| formula | symmetry | case | theory | mean isomer shift against InSb [mm/s] |
|---|---|---|---|---|
| PrSb5O12 | R-3m | 121Sb Mössbauer spectrum | r²SCAN | 3.42 |